Simulation summary

* Al2InNAs2 (I-4m2, #119): LDA volume per atom 18.6 A^3/atom
* TiZrHf2N4 (Cmmm, #65), +5.4% shear strain between [001] and [010]: PBEsol average DOS within approximately ±0.2 eV of the Fermi level 0.356 states/eV per atom, energy relative to the unstrained structure 13.64 meV/atom, stress in shear 7.478 GPa
* Ni5Ba2Ge4 (C2/m, #12), +1.6% biaxial strain in the (010) plane: PET-OMat-S (machine-learned potential) volume per atom 19.9 A^3/atom
* AuIn3 (Immm): PBEsol frequency of the lowest Γ-point optical mode (negative values denote imaginary frequencies) 17.26 cm⁻¹
* SnGeTe2 (Cm, #8): PBE0 theoretical band gap 1.09 eV
* nickel sulphide (P4_2/mmc, #131): PET-OMat-S (machine-learned potential) bulk modulus B 109 GPa [expt.: NiS (phase not stated): bulk modulus 156 GPa]
* TiZrSi2 (Pmc2_1, #26): r2SCAN distance from Ti to its farthest first-shell neighbor 2.818 Å
* Sn2LaKO6 (Amm2, #38), +2% biaxial strain in the (010) plane, other dimensions held: HSE06@PBE theoretical min. direct gap 2.696 eV